First-principles data

We ran RPBE at r²SCAN's lattice on the fluorine–oxygen complex (F_i–O_i) in 4H-SiC (space group P63mc) (polytype 4H, total charge Q = -1, local symmetry Cs) and found that its O-C bond distance at the defect site is 1.439 angstrom and its smallest bond length r(F–Si) at the defect centre is 1.880 angstrom. We ran r²SCAN+rVV10 on an O atom (in CH2O2; bonded to C, and to Si of the surface) of reacted HCOOH (turned into C2H5O2 (with CH3 from the slab, on Si)) on amorphous SiO2 with 2.1 OSiMe3 and 2.1 OH per nm² (surface coverage 0.69 nm⁻²) (remark: one small patch, and a learned potential made the glass; the surface is metastable, as it has a lower form; other products may be lower) and found that its O–C bond length is 1.42 angstrom, its adsorbate–substrate bond distance d(O–Si) is 1.64 angstrom and its Δz above the uppermost heavy atom of the adsorbate-free surface is -0.4 angstrom. When an O atom (in C5H13AlO; bonded to C and Al, and to Si of the surface) of reacted AlMe2(OiPr) (turned into C5H13AlFO (with F from the slab, on Si)) on Si(100)-(2×1), with one F on each dimer atom (coverage 0.85 per nm²) is calculated with r²SCAN+rVV10 (remark: other products may be lower), the O–C bond length is 1.49 angstrom, the O–Al bond length is 1.96 angstrom, the adsorbate–substrate bond distance d(O–Si) is 1.70 angstrom and the Δz above the uppermost heavy atom of the adsorbate-free surface is 0.2 angstrom. When an O atom (bonded to C, and to 2 Mo of the surface; one of 2 alike) of intact adsorbed tricarbonyl(2,3-dimethylbutadiene)ruthenium on bare Mo(110) (coverage 0.89 per nm²) is calculated with r²SCAN+rVV10 (remark: at best metastable, as a reacted form is lower), the O–C bond length is 1.34 angstrom, the shortest O–Mo_surf bond distance is 2.15 angstrom, the longest O–Mo bond length to the surface is 2.29 angstrom and the Δz above the uppermost heavy atom of the adsorbate-free surface is 1.8 angstrom. We ran r²SCAN+rVV10 on an O atom (in C5H7O2; bonded to C, and to 2 Hf of the surface) of reacted acetylacetone (enol) (split into C5H7O2 (on Hf) and H (on N)) on aminated m-HfO2(001) with 3.8 bridging NH2/nm² and 3.8 bridging OH/nm² (surface coverage 0.95 nm⁻²) (remark: the surface is metastable, as it has a lower form; other products may be lower) and found that its O–C bond length is 1.30 angstrom, its shortest O–Hf_surf bond distance is 2.29 angstrom, its longest O–Hf bond length to the surface is 2.32 angstrom and its Δz above the uppermost heavy atom of the adsorbate-free surface is 0.0 angstrom.